Calculated properties

We ran LDA on r2SCAN+rVV10 geometries on a free-standing (100) film of 6 cation layers cut from rutile (P42/mnm) TiO2 (2×2 cell, with 1 × (O replaced by 2 Cl) on each face per 54 Å² cell) (remark: not checked against measurements; these methods wrongly put other TiO2 phases below rutile) and found that its energy above bulk rutile (P42/mnm) plus free HCl and H2O at 0 K is 222.9 meV per cation.